Calculated properties

formula	space group	theory	remark	E_form [eV per atom]
Sc2MoGa3	R-3m	r2SCAN-L	-	-0.46
monoclinic La3YLu2Se3S3	Cm	BEEF-vdW	-	-1.94
monoclinic YScSeS	Pm	DFT (LDA)	doubtful: it includes the strain energy of another functional's geometry	-1.99
trigonal TaTi3Sb2P2	P3m1	r2SCAN+SOC	-	-0.88